First-principles data

amorphous TiB2 with one Ti atom replaced by Bi, mean over sites | r²SCAN (remark: not checked against measurements; a learned potential made the glass; some hops differ from the host atom's; sites were chosen for an easy hop of the host's atom) | binding energy to a neighbouring Ti vacancy (positive if they attract): 1.17 eV
amorphous TiB2 with one Ti atom replaced by Zr, mean over sites | RPBE on r²SCAN geometries (remark: not checked against measurements; a learned potential made the glass; sites were chosen for an easy hop of the host's atom) | binding energy to a neighbouring Ti vacancy (positive if they attract): 0.18 eV | barrier to hop into a neighbouring Ti vacancy: 1.63 eV | activation energy of the vacancy hop relative to Ti's own (barrier difference less binding): -0.23 eV
amorphous TiN with one Ti atom replaced by Pt, mean over sites | r²SCAN (remark: not checked against measurements; a learned potential made the glass; only 1 site gave a value; sites were chosen for an easy hop of the host's atom) | binding energy to a neighbouring Ti vacancy (positive if they attract): 0.02 eV
amorphous Ti38B25N37 with one Ti atom replaced by Na, mean over sites | PBEsol on r²SCAN geometries (remark: not checked against measurements; a learned potential made the glass; some hops don't start from their lowest state; only 1 site gave a value; sites were chosen for an easy hop of the host's atom) | binding energy to a neighbouring Ti vacancy (positive if they attract): -0.02 eV | barrier to hop into a neighbouring Ti vacancy: 0.06 eV | activation energy of the vacancy hop relative to Ti's own (barrier difference less binding): -1.48 eV
amorphous TiB2 with one Ti atom replaced by Y, mean over sites | RPBE on r²SCAN geometries (remark: not checked against measurements; a learned potential made the glass; sites were chosen for an easy hop of the host's atom) | binding energy to a neighbouring Ti vacancy (positive if they attract): 0.57 eV | activation energy of the vacancy hop relative to Ti's own (barrier difference less binding): -1.25 eV
amorphous TiN with one Ti atom replaced by Sb, mean over sites | PBEsol on r²SCAN geometries (remark: not checked against measurements; a learned potential made the glass; only 1 site gave a value; sites were chosen for an easy hop of the host's atom) | binding energy to a neighbouring Ti vacancy (positive if they attract): 0.61 eV | activation energy of the vacancy hop relative to Ti's own (barrier difference less binding): -1.50 eV
amorphous Ti35Al15N50 with one Ti atom replaced by Ge, mean over sites | RPBE on r²SCAN geometries (remark: not checked against measurements; a learned potential made the glass; some hops don't start from their lowest state; only 2 sites gave a value; sites were chosen for an easy hop of the host's atom) | binding energy to a neighbouring Ti vacancy (positive if they attract): 0.40 eV | activation energy of the vacancy hop relative to Ti's own (barrier difference less binding): -0.69 eV